DFT results

[derived from AFQMC on cohesion (with the RPA's size correction)] Cu2SiS3 (No. 44): electron correlation contribution to the cohesive energy = 1.95 eV atom⁻¹